First-principles data

We ran HSE06 (partly with r²SCAN force constants) + T-matrix and Boltzmann transport on F in an interstitial position (F_{i}) in β-silicon carbide (defect charge +1, concentration 1e20 cm⁻³, carrier-phonon scattering not included) (remark: the same calculation in r2SCAN missed its lab check on dopants that give free carriers; the defect's scattering is probably a little low; may not be converged in the phonon mesh; from a small supercell, whose images affect the defect strongly; rough, as an atom is too loosely held to be harmonic) and found that its κ_lat at 300 K with defect-induced IFC changes alone (defect mass set to zero) is 319 W/m-K.